monoclinic InMgCuTe3 (Cm), hole transport; HSE06+SOC; thermopower at 900 K for a doping level of 1e+18 cm⁻³: 632 uV/K; thermopower at 900 K for a doping level of 1e+19 cm⁻³: 436 uV/K; thermopower at 900 K for a doping level of 1e+20 cm⁻³: 249 uV/K; thermopower at 900 K for a doping level of 1e+21 cm⁻³: 94 uV/K
hexagonal Sc2Se3O9 (P6_3/m); r2SCAN meta-GGA; shortest Se–O bond length: 1.68 Å; shortest Sc–O bond length: 2.02 Å
lithiophilite (MnLiPO4); r2SCAN+U; root-mean-square displacement of phosphorus atoms along a at 298 K: 0.072 Å; rms displacement of P along the b axis at 298 K: 0.073 Å; root-mean-square displacement of phosphorus along the c axis at 298 K: 0.066 Å; root-mean-square displacement of oxygen atoms along a at 298 K: 0.094 Å; rms displacement of O along the b axis at 298 K: 0.094 Å; root-mean-square displacement of oxygen along the c axis at 298 K: 0.085 Å
D-type Ho2S3; r2SCAN meta-GGA; frequency ω of the strongest infrared-active mode: 179 cm^-1; highest infrared intensity among the vibrational modes: 477 km/mol; total intensity of the IR-active modes: 2368 km/mol; ωLO,max: 354 cm^-1